PET-MAD-S 1.6 (machine-learned potential) gives CsClF2 (R-3m) an elastic constant C11 of 23.98 GPa, an elastic constant C12 of 14.82 GPa, an elastic constant C13 of 10.91 GPa, an elastic constant C33 of 8.90 GPa and an elastic constant C44 of -2.90 GPa.
MACE-MPA-0 (machine-learned potential) gives LaSb2O4Br (P4/mmm) an elastic constant C11 of 153.4 GPa, an elastic constant C12 of 85.21 GPa, an elastic constant C13 of 39.09 GPa, an elastic constant C33 of 102.8 GPa and an elastic constant C44 of -30.36 GPa.